DFT results

GGA-PBEsol predicts that a tetragonal NbNi₄P₂(001) slab in #136 (slab thickness = 7.0 Å) has a surface energy of 2.3 J/m2. HSE gives an orthorhombic Ga₃AlP₃As(010) slab in #25 (slab thickness = 9.7 Å) an ionization energy of 5.7 eV. HSE gives a cubic Cu₃Ge(311) slab in #221 (slab thickness = 5.5 Å) a calculated band gap of 0.0 eV. vdW-DF-cx gives a (010)-oriented film of NiV₂Se₄ (thickness ≈ 8 Å, Te substituted for the outermost Se) a density of states within about 0.2 eV of the Fermi level of 0.724 states/eV per atom, a spin polarisation near the Fermi level of 5.38 % and a largest spin moment on one atom of 1.171 μB. GGA-PBEsol gives tetragonal TiV₃N in #123 a volume of 12 Å³/atom. rev-vdW-DF2 predicts that a tin-on-vanadium substitution in tetragonal TiVMo₆ in #123 (1-in-4 replacement) (remark: doubtful: it includes the strain energy of another functional's geometry) has a substitution energy of 1.8 eV. r²SCAN gives a neutral arsenic antisite on the indium site (site 1 of 4) in monoclinic In₂Al₂AsSb₃ in #8 (relative to the pure elements, supercell of 48 atoms) a defect formation energy of 1.5 eV. DFT-LDA predicts that a neutral titanium vacancy in orthorhombic Ti₂VGe₆ in #21 (36-site supercell) has a density of states within about 0.4 eV of the Fermi level of 0.472 states/eV per atom.